Calculated properties

compound & space group & system & theory & CBM depth below vacuum [eV] \\
\hline
Mg2STe & R3m, rhombohedral & (11-20) surface plane, 12.8 Å slab & HISS+SOC & 2.98 \\
LiAuS2 & C2/m, monoclinic & (110) surface plane, 12.6 Å slab & LDA & 5.01 \\
Zr2TiGeO8 & Imm2, orthorhombic & (100) surface plane, 9.9 Å slab & PBEsol & 5.27 \\
Na3Ca2TaO6 & Fddd, orthorhombic & (001) surface plane, 14.6 Å slab & r2SCAN & 0.71 \\
Cd4S3Te & R3m & (11-20) surface, 6.3 Å film & HSE06 & 3.71 \\
SrSn2Te3 & Immm & (010) surface, 9.6 Å film & HSE06 & 3.27 \\
GeO2 & C2/m, monoclinic & (001) surface plane, 10.6 Å slab & r2SCAN+rVV10 & 5.36 \\
Cd3Zn2S2Se3 & R3m, rhombohedral & (11-20) surface plane, 4.1 Å slab & PBEsol & 3.71 \\
TiSe2 & - & free-standing 2D crystal & HSE06 & 5.20 \\
Cd4HgS4Se & R3m, rhombohedral & (11-20) surface plane, 4.2 Å slab & PBEsol & 3.97 \\
matlockite-type BaFCl & - & (100) surface plane, 8.7 Å slab & PBEsol & 1.15 \\
InGa3Al2P6 & C2, monoclinic & (100) surface plane, 5.9 Å slab & r2SCAN & 4.95 \\